HSE06 on r2SCAN geometries gives an O atom (neighbours Ga at 1.83 Å (which has 4 O), In at 2.18 Å (6 O), In at 2.21 Å (6 O); 3.71 Å from the defect) at an O vacancy holding one H (charge -1; as H on metal; the missing O was bonded to 1 In and 2 Ga; nearest metals Ga at 1.5 Å, Zn at 1.6 Å, Zn at 2.3 Å, Ga at 2.5 Å and Ga at 3.0 Å) in a-InGaZnO4 (remark: such values missed their lab check; a learned potential made the glass; metals trap two of the electrons, and in HSE06 such forms are almost never as stable as charge +1) a ¹⁷O QCC (C_Q) of 5.05 MHz and a quadrupolar asymmetry of 0.42.